a mean-field microkinetic model on RPBE//rev-vdW-DF2 (worse than guessing on published processes) run on TiI4/SiH4 thermal ALD of Ti5Si3 (TiI4 dosed first) on Si/Ti-terminated Ti5Si3(0001), doses: 10 Pa for 2 s then 100 Pa for 10 s, with 5 s purges (remark: this model missed its lab check; no growth of Ti5Si3, with solid TiH2 favoured; that may be false, as this functional puts deposition too far uphill) finished: net Si deposition per ALD cycle at 100 °C = 0.00 atoms/nm², net Ti deposition per ALD cycle at 100 °C = 0.00 atoms/nm²
a mean-field microkinetic model on r2SCAN+rVV10//rev-vdW-DF2 (worse than guessing on published processes) run on thermal ALD of ZrSi2 on Si-terminated ZrSi2(021) (axes c < a < b) from ZrCl4, then Si2Cl6, then H2, doses: 10 Pa for 2 s then 100 Pa for 10 s then 100 Pa for 10 s, with 5 s purges (remark: this model missed its lab check; no growth of ZrSi2; that may be false, as this functional puts deposition too far uphill) finished: net Si deposition per ALD cycle at 100 °C = 0.00 atoms/nm², net Zr deposition per ALD cycle at 100 °C = 0.00 atoms/nm², net Si deposition per ALD cycle at 200 °C = 0.00 atoms/nm², net Zr deposition per ALD cycle at 200 °C = 0.00 atoms/nm², net Si deposition per ALD cycle at 300 °C = 0.00 atoms/nm², net Zr deposition per ALD cycle at 300 °C = 0.00 atoms/nm²
a mean-field microkinetic model on RPBE//rev-vdW-DF2 (worse than guessing on published processes) run on thermal TiI4/SiHCl3/H2 ALD of TiSi2 on C54-TiSi2(131) with Si/Ti termination (a < b < c setting), doses: 10 Pa for 2 s then 100 Pa for 10 s then 100 Pa for 10 s, with 5 s purges (remark: this model missed its lab check; some by-products' volatility is assumed; no growth of TiSi2; that may be false, as this functional puts deposition too far uphill; not yet steady) finished: net Si deposition per ALD cycle at 200 °C = 0.00 atoms/nm², net Ti deposition per ALD cycle at 200 °C = 0.00 atoms/nm²
a mean-field microkinetic model on r2SCAN+rVV10//rev-vdW-DF2 (worse than guessing on published processes) run on thermally activated (plasma-free) ALD of CoSi on CoSi(100) exposing both Co and Si, exposures in the order CoH(PF3)4, Si2Cl6, H2, doses: 10 Pa for 2 s then 100 Pa for 10 s then 100 Pa for 10 s, with 5 s purges (remark: this model missed its lab check; growth from the precursor alone may be false; some by-products' volatility is assumed; the slab's lower magnetic state isn't used; no growth of CoSi, with solid Co2P favoured; that may be false, as this functional puts deposition too far uphill) finished: net Si deposition per ALD cycle at 100 °C = 0.0099 atoms/nm²